Simulation summary

1. 5-atom Pd cluster on α-cristobalite SiO₂(101) with 4.9 F per 100 Å², most stable structure located, not reacted with the substrate: r2SCAN+rVV10 (remark: this method missed its lab check; includes a change of depth between the clusters) energy required to break up into separate 3- and 2-atom clusters on the surface 3.42 eV
2. Al(C2H5)3 adsorbed on Al-terminated Al3Ti(110) precovered with 2.9 CH3CH(CH3)O per nm², 1.4 nm² cell: rev-vdW-DF2 (remark: this method missed its lab check on clean surfaces; an adsorbed state may be short-lived) chemisorption or physisorption energy (negative if bound) -1.01 eV
3. porous organosilicate glass (SiCOH) with two methyl groups to three Si (modelled as Si27C18O45H54), reaction Si-O + H2S → Si-SH + H-O of one molecule with one Si-O bond, at one 1.63 Å bond picked for a low transition state, with the attacked Si bonded to 3 O and 1 C, and the leaving O to 2 Si at an angle of 144° to the bond: r2SCAN+rVV10 (remark: not checked against measurements; the glass is a bond-switching model) reactant complex energy with respect to the isolated molecule and the empty glass -0.26 eV
4. Ni, vacancy–Re complex (VNi–ReNi), most stable configuration on the diffusion path: RPBE (remark: a rival form or path lies close; this method missed its lab check) trace of the relaxation volume tensor 0.1 Å³
5. h-BN (P6₃/mmc), Mg-on-B substitution (MgB), at the measured lattice, charge 0, spin 1/2, about C1 symmetry, nucleus: B with 3 N at 1.43 to 1.45 Å, 1.43 Å from the atom with the most spin: DD-PBE0 on HSE06 geometries ¹¹B Fermi contact term A_iso -11.8 MHz, ¹¹B anisotropic hyperfine constant b (A∥ = a + 2b) 5.16 MHz, CQ(¹¹B) 3.63 MHz, N↑ − N↓ in the atom's Voronoi cell 0.007 electrons
6. α-Ga2O3 (R-3c) with H on 2.08% of the O sites (1.3×10²¹ cm⁻³), periodic array of neutral dopants, at the undoped r2SCAN lattice, site symmetry 2: r2SCAN meta-GGA (remark: not checked against measurements) average bond length around H 2.127 Å, d_min(H–NN) 1.830 Å, max. H NN distance 2.425 Å, H offset from the regular lattice position 0.29 Å, mean NN distance dNN of the replaced atom (undoped host) 1.999 Å
7. beta-Ga₂O₃ (C2/m), vacancy–Zr complex (VGa–ZrGa), Ga sites: CN = 4 to O, d_avg = 1.84 Å, and CN = 4 to O, d_avg = 1.84 Å, M = 2 μB (q = 0), 1 μB (q = -1): HISS + one-dimensional multiphonon theory with HSE06 coupling (remark: it has rearranged away from the named sites; one charge is never the lowest (negative U); the host also self-traps holes; from an extrapolated curve; other routes probably dominate; such values missed their lab check badly, and real capture can be far faster) hole capture cross section by direct multiphonon emission at 300 K for the defect in charge state -1 1.4e-16 cm²
8. elementary step HF* → F* + H* on the Si-terminated Mo₃Si(110) surface bearing 8.9 pre-adsorbed F per nm², simulation cell of 1.35 nm² in the surface plane: optB88-vdW//rev-vdW-DF2 (remark: the same calculation in rev-vdW-DF2 missed its lab check on clean surfaces' barriers; the surface itself rearranges; any barrier to entering the layer is left out) ETS relative to the gas-phase reactant 0.03 eV
9. CH₃OH* → CH₃O* + H* step on the (0001) facet of Ru precovered with 2.9 TMM per nm², 1.02 nm² cell, tmm: trimethylenemethane: r2SCAN+rVV10//rev-vdW-DF2 (remark: the same calculation in rev-vdW-DF2 missed its lab check on clean surfaces' barriers; it binds differently on the clean surface) change in transition-state energy from the clean surface, with both energies relative to the gas 0.53 eV
10. the reaction CH3CH* → CH2CH* + H* on Al/Cu-terminated θ-CuAl2(101): rev-vdW-DF2 (remark: this method missed its lab check) activation energy from the adsorbed reactant 1.07 eV
11. transition state of the gas-phase oxidative addition Pt(CH3)2(cod) + GeH4 → PtH(GeH3)(CH3)2(cod), singlet path; cod: 1,5-cyclooctadiene: ωB97X-D3(BJ) magnitude of the imaginary wavenumber 74 cm⁻¹, Hirshfeld partial charge summed over the first reactant's atoms 0.03 e
12. TiTaN2 (I41/amd), interstitial Sb, an ordered alloy: r2SCAN meta-GGA (remark: not checked against measurements; it pushes an atom of N off its site) E_sol(Sb) vs. bulk Sb 12.35 eV
13. SiH₃N(CH₃)₂(ads) → SiH₂N(CH₃)₂(ads) + H(ads) over Cl-precovered (7.2 per nm²) Ru/Si-terminated RuSi(110) of the CsCl type, simulation cell of 0.97 nm² in the surface plane: harmonic transition-state theory on optB88-vdW//rev-vdW-DF2 (remark: the same calculation in rev-vdW-DF2 missed its lab check on clean surfaces' barriers; the surface itself rearranges; the layer rearranges into a higher form than its reference, and a lower one may exist; the barrier may be too high, as the path starts above the reactants' lowest state; may be too fast, as any rise to the separated fragments isn't counted) base-10 logarithm of the forward reaction rate constant in s⁻¹ at 200 °C 6.5, base-10 logarithm of the forward reaction rate constant in s⁻¹ at 300 °C 7.7, base-10 logarithm of the forward reaction rate constant in s⁻¹ at 400 °C 8.5
14. the reaction H2O* → OH* + H* on Mo(110) precovered with 1.1 PhMe per nm², 1.75 nm² cell: optB88-vdW//rev-vdW-DF2 (remark: the same calculation in rev-vdW-DF2 missed its lab check on clean surfaces' barriers; any barrier to entering the layer is left out) ETS relative to the gas-phase reactant -0.22 eV
15. β-ZrF₄(100) carrying one extra ZrF₄ formula unit, reaction Zr(PEt3)* + 4 F* → ZrF4(PEt3)(g) at the added Zr atom (originally bonded to 6 F), lateral cell area of 1.54 nm²: ωB97M-V//r2SCAN+rVV10 (remark: not checked against measurements; a state may be metastable) energy cost of releasing the etch product from the surface into the gas phase 2.63 eV
16. AsGa, Ir-on-Ga substitution (IrGa), electrically neutral: PBEsol (partly with r2SCAN force constants) + T-matrix and Boltzmann transport (remark: the same calculation in r2SCAN missed its lab check; rough, as its electronic state depends on the k-points; the force constants are rough; sensitive to a small gap between the defect's levels) defect concentration giving ΔκL/κL,0 = −10% at 300 K 2.3e+18 per cm³, defect concentration giving ΔκL/κL,0 = −50% at 300 K 4.6e+19 per cm³
17. AlN, Ru-on-Al substitution (RuAl), charge +2, spin 1/2, about Cs symmetry, nucleus: Al with 4 N at 1.86 to 1.96 Å, 3.18 Å from the atom with the most spin, mean of 2 alike: HSE06 hybrid DFT ²⁷Al CQ 8.42 MHz, asymmetry parameter of the electric-field-gradient (EFG) tensor 0.31, N↑ − N↓ in the atom's Voronoi cell 0.008 electrons, integrated s spin density inside the atomic PAW sphere 0.002 electrons, PAW-sphere p spin population of the atom 0.005 electrons, integrated d spin density inside the atomic PAW sphere 0.001 electrons
18. Li-substituted ZnSe (F-43m, Zn-site dopant fraction 6.25%, dopant concentration 1.4×10²¹ cm⁻³), periodic dopants in the neutral charge state, lattice vectors of the r2SCAN-relaxed undoped host, spin-orbit effects omitted: LAK on r2SCAN geometries (remark: not checked against measurements) hole Fermi energy Ev − EF of the undoped host at equal hole density in the rigid-band approximation 0.220 eV, DOS at the Fermi level in the rigid-band approximation (undoped host, same hole density) 9.7e+21 per eV per cm³
19. wurtzite Al0.75Sc0.25N with Si on 6.25% of the cation sites and compensating vacancies on 2.08% of the cation sites, (0001) film at -1% biaxial strain, one quasi-random Al32Sc12Si3N48 cell, uniform polarization reversal through the layered hexagonal structure: r2SCAN+rVV10 (remark: this method missed its lab check; real films switch at far lower fields) ideal coercive field from the steepest point of the switching energy profile, forward 30.5 MV/cm, backward intrinsic coercive field (maximum-slope estimate from the switching path) 32.0 MV/cm
20. aqueous oxidation of the Ge-Si bond of Ge(OH)-Si at a corner of a ten-atom cage cut from silicon and capped with H, as on a (111) face, with Si elsewhere (a cluster model of SiGe) by H2O2, stepwise oxidation mechanism, 3 additional explicit waters, etchant concentration 1 mol/L: r2SCAN-D4/SMD//B3LYP-D4 (remark: this method missed its lab check; ωB97M-V's barriers for Ge and SiGe are far above those from measured etch rates) overall free-energy barrier ΔG‡ (25 °C, largest climb from the reactants or any earlier minimum) 74.1 kJ mol⁻¹, log₁₀(k_TST/s⁻¹) per bond (25 °C, [etchant] = 1 M) -0.2
21. zircon-type HfO₄Si, H–Si complex (Hᵢ–Si_Hf), q = -1: r2SCAN meta-GGA q_Bader(Si) for one atom 3.8 Å from the defect center 3.18 e
22. bare Ir(111), ordered monolayer of the amine C12H27N (R-NH2 → RNH2*, R = dodecyl), 4.49 molecules per nm², 2 per cell: rev-vdW-DF2 (remark: this kind of calculation missed its lab check; such tilts were far too large) average tail tilt angle from the surface normal 38 deg
23. interstitial S in the W(110) subsurface, S areal density 1.8 nm⁻², energetically preferred site between 2.15 and 4.3 Å deep: BEEF-vdW on rescaled rev-vdW-DF2 geometries (remark: the same calculation in rev-vdW-DF2 missed its lab check on pure metals; metastable, as a structure with a displaced host atom lies over 1 eV lower) absorption energy (S referenced to gas-phase H₂S − H₂, negative = exothermic) 6.34 eV, energy with respect to surface-adsorbed S 9.34 eV
24. water attack facilitated by NH₃(aq) on the SiN_x model cluster Si(NH₂)₂F-N(SiH₃)₂ with rupture of the Si–N bond, with 3 extra explicit water molecules and 1 M etchant, via an associative route: ωB97M-V/SMD//B3LYP-D4 (remark: this method missed its lab check) electronic energy of the reactant complex relative to the isolated reactants -35.2 kJ mol⁻¹, electronic energy of the first saddle point (Si–O bond formation) measured from the separated reactants -26.0 kJ mol⁻¹, relative electronic energy of the first intermediate (adduct, separated reactants = 0) -43.5 kJ mol⁻¹, second-step (H transfer) transition-state electronic energy relative to the reactants at infinite separation -40.4 kJ mol⁻¹, electronic energy of the second intermediate (adduct) relative to the isolated reactants -64.6 kJ mol⁻¹, ΔEel of the H-transfer transition state TS3 vs. separated reactants -47.1 kJ mol⁻¹
25. theta-Al₂O₃, H–F complex (Hᵢ–F_O), charge +1, spin 1/2, on the O site with 3 Al at a mean 1.83 Å, about C1 symmetry, nucleus: O with 3 Al at 1.73 to 1.84 Å, 2.51 Å from the atom with the most spin: HSE06 hybrid DFT (remark: this charge is never the stable one) PAW-sphere p spin population of the atom 0.035 electrons
26. Ta-substituted cubic SrTiO₃ (Pm-3m) ([Ta] = 1.0×10²¹ cm⁻³, 6.25% of Ti sites), periodic dopants in the neutral charge state, lattice vectors of the r2SCAN-relaxed undoped host, spin-orbit effects omitted: LAK on r2SCAN geometries (remark: the same calculation in HSE06 missed its lab check; forms that distort the whole host were lower) theoretical Δ(EC − EV) of the pristine host with the same density n of jellium-compensated electrons 0.090 eV, optical effective mass for the same electron doping modelled by a uniform neutralising background instead of dopants 0.772 m_e, bare free-carrier plasmon energy of the impurity-free host with the same number of added electrons in jellium 1.37 eV
27. Si(100)-(2×1) with every dimer capped by one OH and one H, the OH groups aligned on one side of the row, surface O atom (bonded to H and Si, and to Ta of the adsorbate; donating an H bond to O; 0.1 Å below the adsorbate-free surface's top heavy atom) beside intact adsorbed TaF5, θ = 0.85 nm⁻²: PBEsol ΔSCF on r2SCAN+rVV10 geometries (remark: its lab check passed, but had no case like this; the surface is metastable, as it has a lower form) O 1s binding energy (referenced to the vacuum level of the adsorbate-free surface, calibrated to one measured line) 537.47 eV
28. hydroxylated rutile SnO₂(110) with 4.7 terminal and 4.7 bridging OH groups per nm², reaction O-H* + InCp → O-In* + CpH (first ligand exchange), 1.29 nm² slab cell: transition-state theory on HSE06-D3(BJ)//r2SCAN+rVV10 (remark: r2SCAN+rVV10 missed its lab check on barriers; a higher saddle may lie on the way; its electronic state is in doubt; sensitive to the slab's thickness; the path was followed in a higher electronic state) log10(k/s⁻¹) from the adsorbed state at 100 °C 7.2, log10(k/s⁻¹) from the adsorbed state at 200 °C 8.7, log10(k/s⁻¹) from the adsorbed state at 300 °C 9.7, log10(k/s⁻¹) from the adsorbed state at 400 °C 10.4
29. a-In-Zn-O (cation ratio In:Zn = 5:1), H atom (of a hydroxyl; nearest O at 0.993 and 1.79 Å; its O has In at 2.12 Å (which has 5 O), In at 2.21 Å (6 O)) at interstitial H (charge +1; as a hydroxyl; nearest metals In at 2.6 Å, In at 2.7 Å, In at 2.8 Å, In at 2.9 Å and In at 3.1 Å): HSE06 on r2SCAN geometries (remark: such values missed their lab check, which had only other elements; a learned potential made the glass) ²H quadrupolar coupling constant (C_Q) 0.214 MHz, EFG tensor asymmetry 0.07
30. BP (F-43m) with Be replacing 1.56% of the B atoms (6.7×10²⁰ cm⁻³), periodic dopants in the neutral charge state, lattice vectors of the r2SCAN-relaxed undoped host, spin-orbit effects omitted: HSE06 on r2SCAN geometries (remark: not checked against measurements) VBM position above EF in the charged, jellium-compensated undoped cell with the same hole count 0.234 eV
31. amorphous In-Ga-Zn oxide (In:Ga:Zn = 2:3:1), Ga atom (bonded to 4 O; 2.91 Å from the defect) at an O vacancy (charge 0; the missing O was bonded to 2 In and 1 Ga; nearest metals Ga at 1.5 Å, In at 2.4 Å, In at 2.5 Å, Zn at 2.9 Å and Ga at 2.9 Å): HSE06 on r2SCAN geometries (remark: such values missed their lab check; a learned potential made the glass) ⁷¹Ga quadrupolar coupling constant C_Q -10.6 MHz
32. CdTe (F-43m), (110)[1-10] shear loading, all other σij = 0: r2SCAN meta-GGA (remark: past the first instability in r2SCAN) relative volume change at 49% shear strain -9.8 %, relative volume change at 52.5% shear strain -11.0 %, relative volume change at 56% shear strain -12.2 %, relative volume change at 59.5% shear strain -13.4 %, relative volume change at 61.3% shear strain -13.9 %, relative volume change at 63% shear strain -14.3 %